First-principles data

[optB88-vdW//rev-vdW-DF2] adsorbed SiHI₂ on Si-terminated CoSi₂(111) (remark: the same calculation in rev-vdW-DF2 missed its lab check; some starts fell apart, so it may be short-lived): ΔE_form with HI, SiH₄ and H₂ gases as the energy reference = -2.69 eV
[r2SCAN+rVV10] SiH2I2 adsorbed on Si(100)-(2×1), with one F on each dimer atom, coverage 0.85 per nm², intact (remark: at best metastable, as a reacted form is lower in r2SCAN+rVV10): net Bader charge of the adsorbate = 0.09 e, shift in the local vacuum level above the surface upon adsorption = -0.20 eV
[PBEsol + spin-orbit coupling + Landauer transport] [1-100] symmetric tilt grain boundary with boundary plane (11-23) in hcp Hf (remark: the same calculation in r2SCAN missed its lab check): specific resistance (resistance × area) = 3.49 fΩ m², average reflection probability R = 65.8 %, conductance per area from the Landauer formula = 0.1883 ×10¹⁵ S/m²
[r2SCAN ΔSCF on r2SCAN+rVV10 geometries] bare Ru(0001), F atom (bonded to 3 Ru of the surface; one of 2 alike) of the adsorbed product of the step WF5* → WF4* + F* (earlier: WF6 dissociates at its bond to F), coverage 0.99 per nm² (remark: not checked against measurements; the product may have lower forms): ΔBE(F 1s) vs. F bonded to W in WF₆(g) (adsorbate-free surface work function Φ added) = -5.23 eV, F 1s binding-energy shift excluding final-state relaxation, relative to F bound to W in gaseous WF₆ and aligned to the vacuum level by adding the adsorbate-free work function = -1.66 eV, final-state contribution to the F 1s core-level shift relative to F bonded to W in gas-phase WF₆, with the work function of the adsorbate-free surface added = -3.57 eV
[optB88-vdW//r2SCAN+rVV10] bare NiSi(010), in the setting Pnma, whose b is the shortest axis, reaction [C6H5N]H* + HfCl4 → [C6H5N]HfCl3* + HCl at a full inhibitor layer of aniline (bound by aniline → C6H6N* + H*; 2.7 per nm²), 1.13 nm² cell (remark: not checked against measurements; other bonds change too; the slab has a lower form): reaction energy including product desorption, relative to the separated reactants = 0.03 eV
[r2SCAN+rVV10] polar orthorhombic (Pca21) ZrO₂ with Ce on 18.8% of the cation sites, stress-free, one Zr₂₆Ce₆O₆₄ SQS, homogeneous ferroelectric reversal, oxygen shifting across the cation planes via the Pbcm phase: average anion displacement during polarization switching, measured against the cations = 0.813 Å, path-averaged Z* per anion = -2.03 e
[PBEsol ΔSCF on r2SCAN+rVV10 geometries] bare α-Al₂O₃ (0001) substrate, surface O atom (bonded to 3 Al, and to Hf of the adsorbate; level with the adsorbate-free surface's top heavy atom) beside the adsorbed product of the step HfCl3* → HfCl2* + Cl* (earlier: HfCl4 dissociates at its bond to Cl), adsorbed at an areal density of 0.73/nm² (remark: its lab check passed, but had no case like this; the product may have lower forms): O 1s XPS binding energy referred to the vacuum level of the surface before adsorption and calibrated to a single measured peak = 536.81 eV, XPS chemical shift of O 1s from the substrate component = 1.34 eV
[RPBE//r2SCAN+rVV10] OH-terminated α-cristobalite SiO₂(101), 4.9 single SiOH/nm², reaction O-Zr(NMe2)3* + H2O + H2O → O-Zr(NMe2)2(OH)* + HNMe2 + H2O (co-reactant's ligand exchange; following O-H* + Zr(NMe2)4 → O-Zr(NMe2)3* + HNMe2; the grafted Zr is bonded to one O and one OH of the surface), 1.63 nm² supercell (remark: r2SCAN+rVV10 missed its lab check on barriers; a barrierless path may exist): activation barrier relative to the adsorbed state = 0.30 eV, transition-state energy relative to the separated reactants = 0.16 eV, ΔE‡_rev (adsorbed products) = 0.64 eV, overall reaction barrier, maximum energy rise from any state to a subsequent state, including product desorption = 0.30 eV